DFT results

crystal & space group & theory & result \\
\hline
Ti$_{2}$FeNi & P4/mmm & r2SCAN & minimum titanium–iron bond distance d$_{min}$ 2.57 Å; minimum titanium–nickel bond distance d$_{min}$ 2.60 Å \\
Mg$_{4}$Pd$_{2}$AgAu & R$\bar{3}$m & r2SCAN & minimum magnesium–gold bond distance d$_{min}$ 2.76 Å; minimum magnesium–palladium bond distance d$_{min}$ 2.77 Å; minimum magnesium–silver bond distance d$_{min}$ 2.80 Å \\